{"compound": "Mg2Au3Ag3", "space_group": "Immm", "method": "PBEsol", "remark": "without LO-TO splitting", "highest-frequency Γ mode without LO–TO splitting [1/cm]": 258}
{"compound": "BaV₂P₂", "space_group": "#139", "system": "S replacing P, 1 of 10 replaced", "method": "HSE06", "remark": "doubtful: it includes the strain energy of another functional's geometry", "energy of substitution [eV]": -0.82}
{"compound": "Sr3Ga3Ge2TaO14", "space_group": "P321", "system": "Fe substituting for Ge, 1 in 4", "method": "r2SCAN+rVV10", "net spin magnetic moment per cell [μ_B]": 4, "largest atomic spin magnetic moment [μ_B]": 2.984}
{"compound": "ScTi₃In₃", "space_group": "#176", "method": "PBEsol", "frequency of the lowest Γ-point optical mode (negative values denote imaginary frequencies) [1/cm]": 74.94}
{"compound": "Tl₂Cu₂HfSe₄", "space_group": "#12", "method": "PET-OMAD-S (machine-learned potential)", "remark": "without LO-TO splitting", "highest-frequency Γ mode without LO–TO splitting [1/cm]": 196}
{"compound": "ZrAuGa", "system": "(11-20) film, about 9 Å thick, with Ag for the outermost Au", "method": "r2SCAN", "calculated energy band gap [eV]": 0.00}
{"compound": "Cs₂KRhCl₆", "space_group": "#225", "system": "(110) face, 7.4-Å-thick slab", "method": "MACE-MPA-0 (machine-learned potential)", "surface formation energy [J m-2]": 0.22}
{"compound": "TaW₃S₅Se₃", "space_group": "#6", "system": "Mo replacing W (next to 2 S and 4 Se), 1 of 6 replaced", "method": "r2SCAN+SOC", "remark": "doubtful: it includes the strain energy of another functional's geometry", "energy of substitution [eV]": -0.40}
{"compound": "CaZnO₂", "space_group": "#152", "system": "(10-10) face, 6.3-Å-thick slab", "method": "r2SCAN+D3(BJ)", "CBM depth below vacuum [eV]": 2.14}
{"compound": "CaScSe₂", "space_group": "#129", "method": "vdW-DF3-opt2", "DOS within ~0.2 eV of E_F [states/eV per atom]": 0.373}
{"compound": "Cu2SnCl6", "system": "neutral Sn vacancy in a sheet, 36-atom cell", "method": "HSE12s", "remark": "doubtful", "calculated max. energy gap near E_F [eV]": 1.077}
{"compound": "Cr₂InTe₄", "space_group": "#141", "system": "Sn replacing Cr, 1 of 8 replaced", "method": "PBEsol", "length of lattice vector a [Å]": 8.303, "unit-cell parameter c [Å]": 11.69, "average of the 6 shortest interatomic distances from the doping site [Å]": 3.011, "relative change in mean atomic volume [%]": 2.524}
{"compound": "CsCrI₃", "space_group": "#60", "system": "Se replacing I (site 1 of 2), 1 of 24 replaced", "method": "HSE06", "remark": "doubtful", "calculated max. energy gap near E_F [eV]": 0.529}
{"compound": "Mo₃ReS₅Se₃", "space_group": "#8", "system": "neutral missing S atom (site 1 of 5), 24-atom supercell", "method": "r2SCAN+rVV10", "remark": "doubtful: the cells may differ in a second way, such as a distortion that only some of them made, so their differences needn't come from the stated change", "DOS within ~0.4 eV of E_F [states/eV per atom]": 0.331}
{"compound": "Fe₂Co₂Pd", "system": "(101) surface slab, slab thickness of about 11 Å, surface indexed in the ordered cell", "method": "PBEsol+DMFT", "largest paramagnetic-state d-shell local moment at long times [μ_B]": 2.737, "maximum short-time (τ = 0) d-shell moment [μ_B]": 2.896}
{"compound": "SrCaAg₃", "space_group": "#63", "system": "Hf replacing Ca, 1 of 6 replaced", "method": "BEEF-vdW", "DOS within ~0.4 eV of E_F [states/eV per atom]": 0.519}
{"compound": "Au4CuGa", "space_group": "Cmmm", "system": "(010) surface, 16.3 Å film", "method": "vdW-DF3-opt2", "remark": "doubtful: it includes the strain energy of another functional's geometry", "surface formation energy [J m-2]": 1.02}
{"compound": "InGa₂BAs₄", "space_group": "#8", "system": "(010) face, 7.8-Å-thick slab", "method": "r2SCAN", "VBM depth below vacuum [eV]": 5.21}
{"compound": "KPtF6", "system": "(11-20) film, about 7 Å thick", "method": "r2SCAN", "E_vac − E_F [eV]": 8.79}
{"compound": "Ga3BP4", "space_group": "Pmm2", "method": "r2SCAN", "volume [Å3/atom]": 17.8}
{"compound": "CuAl₅", "space_group": "#123", "system": "(101) face, 10.9-Å-thick slab", "method": "PBEsol", "remark": "doubtful", "DOS within ~0.2 eV of E_F [states/eV per atom]": 0.368}
{"compound": "ScPdIn₂", "space_group": "#12", "method": "PBEsol", "remark": "doubtful: it relaxed to a cell whose proportions differ from the given one's by over 8%; without LO-TO splitting", "highest-frequency Γ mode without LO–TO splitting [1/cm]": 199}
{"compound": "IrPdCuGa", "space_group": "#216", "system": "(110) face, 8.4-Å-thick slab", "method": "HISS", "remark": "doubtful: it includes the strain energy of another functional's geometry", "surface formation energy [J m-2]": 1.83}
{"compound": "Sc₄TiIr₅", "space_group": "#123", "system": "Nb replacing Ti, 1 of 4 replaced", "method": "PBEsol", "length of lattice vector a [Å]": 3.083, "unit-cell parameter c [Å]": 16.84, "average of the 8 shortest interatomic distances from the doping site [Å]": 2.698, "relative change in mean atomic volume [%]": 0.441}
{"compound": "Cd2OS", "space_group": "P3m1", "system": "neutral Cd vacancy (next to 3 O and 1 S), 36-atom cell", "method": "PBEsol", "remark": "doubtful", "net spin magnetic moment per cell [μ_B]": 0.197, "largest atomic spin magnetic moment [μ_B]": 0.019}
{"compound": "VIr7", "space_group": "Fm-3m", "system": "neutral N interstitial, 32-atom cell", "method": "r2SCAN", "largest displacement magnitude among host-lattice atoms [Å]": 0.243}
{"compound": "TaMoSi", "space_group": "#62", "system": "(100) face, 10.2-Å-thick slab", "method": "r2SCAN", "surface formation energy [J m-2]": 3.15}
{"compound": "Ni₃InSn₂", "space_group": "#191", "system": "neutral missing Sn atom, supercell size: 36 atoms, reference: pure elements", "method": "r2SCAN+SOC", "E_f [eV]": 2.09}
{"compound": "MnAuCuAl", "space_group": "#216", "system": "(110) face, 8.6-Å-thick slab", "method": "TASK", "remark": "doubtful", "spin polarization P close to the Fermi level [%]": -13.41}
{"compound": "FeHgO", "space_group": "#12", "method": "PBEsol+SOC", "DOS within ~0.2 eV of E_F [states/eV per atom]": 0.617, "largest atomic spin magnetic moment [μ_B]": 2.650, "maximum magnitude of the site-projected orbital moment [μ_B]": 0.055}
{"compound": "ScZr4", "space_group": "C2/m", "system": "Nb substituting for Zr, 1 in 24", "method": "PBEsol", "energy of substitution [eV]": 0.49}
{"compound": "V₈Rh", "space_group": "#139", "system": "Fe replacing vanadium (next to 8 V), 1 of 24 replaced", "method": "r2SCAN", "DOS within ~0.4 eV of E_F [states/eV per atom]": 0.987}